DFT results

Zn4S3Se (space group P63mc), Bi substitutional on Se (BiSe), 1 out of 6; DFT-LDA (remark: doubtful: the k-mesh, or the interpolation on it, may be too coarse); total magnetic moment per cell 0.000 μB; maximum atom-resolved spin moment 0.000 μB
CaSO4 (space group P6422), Y substitutional on Ca (YCa), 1 out of 6; DFT (PBEsol); total magnetic moment per cell 0.938 μB; maximum atom-resolved spin moment 0.293 μB